{"compound": "ZnSiN2", "space_group": "R3m, #160", "system": "N-site O (next to 3 Si and 1 Zn), site fraction 1/14", "method": "PBE0", "computed widest gap near the Fermi level [eV]": 1.298, "computed gap between filled and empty levels [eV]": 0.000}
{"compound": "MoTe2 (molybdenum telluride)", "system": "neutral Mo monovacancy in a sheet, calculated in a cell of 36 atoms", "method": "hybrid DFT (HSE06)", "remark": "doubtful", "computed widest gap near the Fermi level [eV]": 0.501}